Simulation summary

Task: estimate the ωB97M-V//ωB97X-D3(BJ) result for cleavage of the ScH(NH2)–H bond in gas-phase ScH2(NH2) (remark: not checked against measurements).
Answer: 0 K bond dissociation energy 3.16 eV

Task: estimate the ωB97M-V//ωB97X-D3(BJ) result for the gas-phase dissociation Sb(SiMe3)3 → Sb(SiMe3)2 + SiMe3 (remark: not checked against measurements).
Answer: 0 K bond dissociation energy 2.81 eV